At the r2SCAN+rVV10//rev-vdW-DF2 level, CNH_ads on rhodium (111) (remark: the same calculation in rev-vdW-DF2 missed its lab check; the slab's lower magnetic state isn't used) shows an energy of formation from CH4(g), NH3(g) and H2(g) of 1.65 eV.
At the HSE06 on r2SCAN+rVV10 geometries level, a free-standing (111) slab of polar orthorhombic (Pca21) HfO2 with 3 cation layers (polar c axis, 45 Å² surface cell with 4 H2O adsorbed per face and 1 H⁺ moved from the P+ face to the P− face) (remark: not checked against measurements; some molecules are loosely bound and turn easily; sensitive to the arrangement of H; the k-mesh can miss a band edge) shows an ionization energy I at the face with positive polarization charge of 6.95 eV and a VBM depth below the vacuum level of the negative polar face of 6.03 eV.
According to PBEsol + Landauer transport, H at the Σ3 (112)[1-10] symmetric tilt grain boundary (coherent twin) in bcc Mo (interstitial segregant, 2.74 atoms/nm² of boundary) (remark: the same calculation in r2SCAN missed its lab check on pure metals' clean boundaries) has a segregation-induced change in GB specific resistance of -0.001 fΩ m², an area-normalized resistance of 0.641 fΩ m², a R̄ of 44.3 % and a G/A (Landauer) of 0.6908 ×10¹⁵ S/m².
At the ωB97M-V/SMD//B3LYP-D4 level, Si-O scission by HF with HOAc (aqueous, SiO2 modeled as the cluster Si(OH)3-OSi(OH)3) (associative reaction path, 1 M etchant as a preformed complex, 3 added explicit waters) (remark: this method missed its lab check) shows a G_rel of the product complex (25 °C, reference: infinitely separated reactants) of 4.0 kJ mol⁻¹.
According to r2SCAN molecular dynamics, the recoil ejection of SiH2 from the surface of Si(100)-(2×1):H surface (initially one H per dimer atom) with HCl added at a coverage of 1.7 nm⁻² (single 6.457 eV recoil event, entire SiH2 fragment knocked perpendicularly away from the surface, initially held by 2 Si–Si bonds with its Si atom 1.82 Å lower than the highest atom, lateral cell area 1.18 nm², 0 K) has a Δz of SiH2 at 8.46 fs of 0.53 Å, a Δz of SiH2 at 18.2 fs of 1.06 Å, a Δz of SiH2 at 29.19 fs of 1.53 Å, a Δz of SiH2 at 47.46 fs of 2.04 Å, a Δz of SiH2 at 83.46 fs of 2.52 Å and a Δz of SiH2 at 141.5 fs of 3.00 Å.
At the DFT-HSE06 level, C at the Be position in wurtzite beryllium oxide (P6_3mc) (q = -4, off-site relaxation to a geometry resembling C_i + neighboring vacancy) shows a distance r(C–O) to the 2nd nearest of the O atoms adjacent to C or to its site before relaxation of 2.77 Å, a k_stretch(C–O) for the 2nd nearest O neighbouring C or its starting site of 3.4 eV/Å², an interatomic distance between C and the 3rd through 4th nearest of the oxygen atoms neighboring it or its unrelaxed position of 2.94 Å and a k_stretch(C–O) for the 3rd–4th closest O to C among those adjacent to it or to its initial site of 0.4 eV/Å².
At the r2SCAN-D4//ωB97X-D3(BJ) level, the reaction of TaCl5 with HCOOH to form Ta(HCOO)Cl4 and HCl in the gas phase (remark: the same calculation in ωB97M-V missed its lab check on transition metals' reaction enthalpies) shows a reaction enthalpy ΔH_r (298 K) of -23.3 kJ mol⁻¹.
At the transition-state theory on HSE06-D3(BJ)//r2SCAN+rVV10 level, the reaction SiMe(NMe2)3 → SiMe(NMe2)2* + NMe2* (SiMe(NMe2)3 = tris(dimethylamino)(methyl)silane) on OH-terminated amorphous Al2O3 (7.2 OH nm⁻²) (10 Pa gas pressure, 1.11 nm² cell) (remark: r2SCAN+rVV10 missed its lab check on sticking probabilities; a lower path may exist; one patch of a glass that a learned potential made; the slab has a lower form; with estimated vibrations) shows a log10 of the forward rate constant from the adsorbed state (s⁻¹) at 250 °C of -3.9.
According to transition-state theory on rev-vdW-DF2//r2SCAN+rVV10, HfCl4 adsorbed on a full inhibitor layer of benzotriazole (bound by benzotriazole → C6H5N3*; 2.0 per nm²) on bare (110) face of tungsten (supercell area of 1.48 nm²) (remark: not checked against measurements; with estimated vibrations) has an Arrhenius E_a for molecular desorption at 250 °C of 1.10 eV, a log10 k_des (k_des in s⁻¹) for desorption of the intact molecule at 150 °C of 5.2, a log10 k_des (k_des in s⁻¹) for desorption of the intact molecule at 250 °C of 7.7 and a log10 k_des (k_des in s⁻¹) for desorption of the intact molecule at 350 °C of 9.4.
According to PBE0-D3(BJ) on r2SCAN+rVV10 geometries, the reaction Zr-O + H2O → Zr-OH + H-O of one molecule with one Zr-O bond in non-crystalline ZrSiO4 (at one representative 2.23 Å Zr–O bond, attacked Zr coordinated by 7 O, leaving O by 4 Zr at 97°, 109° and 140° to that bond) (remark: barely checked against measurements; a learned potential made the glass; other bonds change too; probably about 0.2 eV too low, to judge by coupled cluster on molecules; the search is unsure in glasses with a metal; includes the molecule's move from another atom, where it may react more easily; the attacked bond doesn't fully break) has a barrier height from the molecule's lowest-energy configuration adjacent to the bond of 1.84 eV.
At the optB86b-vdW on r2SCAN geometries level, Co at the Hf position in hafnium nitride (Fm-3m) (remark: not checked against measurements) shows a Co impurity formation energy, referenced to bulk Co and bulk Hf of 3.56 eV.
According to LAK on r2SCAN geometries, an O atom (bonded to 4 Zn; 2.60 Å from the defect) at an O vacancy holding one H (charge -1; as H on metal; the missing O was bonded to 1 In and 3 Zn; nearest metals Zn at 1.9 Å, Zn at 2.0 Å, Zn at 2.1 Å, In at 2.1 Å and Zn at 3.0 Å) in In-Zn-O in the amorphous phase (In:Zn at. ratio 1:3) (remark: such values missed their lab check; a learned potential made the glass; it may ionize in a larger cell; metals trap two of the electrons, and in HSE06 such forms are almost never as stable as charge +1; the sign means little, as η is near 1) has a ¹⁷O C_Q of 1.77 MHz.